Q: What does r2SCAN give for Pt_Ni (site 3 of 5) in AlNi12Si3 (P4/mmm, no. 123) (4.17% Pt-doped)?
A: The near-Fermi-level density of states (DOS, window half-width ≈ 0.4 eV) is 0.718 states/eV per atom.

Task: estimate the PBEsol result for TaNi14Ga (P4/mmm).
Answer: near-Fermi-level density of states (DOS, window half-width ≈ 0.4 eV) 1.348 states/eV per atom, spin polarization ratio near the Fermi energy -36.42 % and largest atomic spin magnetic moment 0.661 μB

Q: What does HSE06 give for Pd15SnTe16 (P-3m1, no. 164)?
A: The near-Fermi-level density of states (DOS, window half-width ≈ 0.4 eV) is 0.441 states/eV per atom.

Q: What does r2SCAN give for HfIn3Pd4 (I4/mmm, no. 139) (remark: doubtful: the k-mesh, or the interpolation on it, may be too coarse)?
A: The near-Fermi-level density of states (DOS, window half-width ≈ 0.4 eV) is 0.306 states/eV per atom.